Simulation summary

formula & symmetry & case & functional & remark & defect formation energy [eV] \\
\hline
ordered Ga0.6Al0.4P0.8As0.2 & Cm & neutral Ga antisite on the P site (site 3 of 4), 30-site supercell, all Δμ = 0 relative to the elemental phases & DFT-PBEsol & - & 3.32 \\
ordered Sn0.1Ge0.1Si0.8 & R3m & neutral Cu interstitial defect, 30-site supercell, all Δμ = 0 relative to the elemental phases & DFT-PBE & - & 1.36 \\
AsCuO6Sr2 & Fm-3m & neutral Cu-site vacancy, 40-site supercell, all Δμ = 0 relative to the elemental phases & DFT-PBEsol & - & 3.14 \\
MnAl2O4 spinel & Fd-3m & neutral Al vacancy, 56-atom cell, from the pure elements & DFT (r2SCAN) & - & 8.01 \\
ZrTiO4 & Pnc2 & neutral Zr vacancy, 24-atom cell, from the pure elements & PET-OMat-S (machine-learned potential) & - & 15.94 \\
zinc-blende AsIn & F-43m & neutral Cu interstitial defect, 32-atom simulation cell, In-rich chemical potentials & TPSS & doubtful: it includes the strain energy of another functional's geometry & 1.76 \\
InScO3 & R32 & neutral Sc vacancy, 40-atom cell, from the pure elements & DFT-PBE & - & 13.14 \\
CN2Ti3 & P-3m1 & neutral N-site vacancy, 24-site supercell, all Δμ = 0 relative to the elemental phases & PET-OMAD-S (machine-learned potential) & - & 3.13 \\
Mo3S4Se2 & - & neutral Se-site vacancy in a sheet, 36-site supercell, all Δμ = 0 relative to the elemental phases & DFT-PBE & - & 2.39 \\
ordered Ta0.5Nb0.5C & P3m1 & neutral Ta antisite on the Nb site, 36-site supercell, all Δμ = 0 relative to the elemental phases & PET-OMat-S (machine-learned potential) & - & -0.17 \\
AlGa5N6 & Cm & neutral Al antisite on the Ga site (site 1 of 5), 24-site supercell, all Δμ = 0 relative to the elemental phases & DFT (r2SCAN) & doubtful: it includes the strain energy of another functional's geometry & -1.94 \\
InGaNAs & R3m & neutral In vacancy, 28-atom cell, from the pure elements & PET-OMat-S (machine-learned potential) & - & 3.41 \\